Computed values

crystal	space group	case	method	spread in axial thermal expansivity (largest minus smallest) from 300 to 1200 K, by molecular dynamics with an interatomic potential corrected by density functional theory [10⁻⁶/K]	magnitude of the mean CLTE, 300 K to 1200 K [10⁻⁶/K]
tetragonal neodymium orthovanadate	No. 141	temperature: 1200	PET-OMat corrected by r²SCAN	7.4	5.6
triclinic LuCuW2O8	No. 2	temperature: 1200	PET-MAD corrected by r²SCAN	14.4	6.2
tetragonal Sm2AcV3O12	No. 141	temperature: 1200	PET-OMat corrected by r²SCAN	7.1	6.1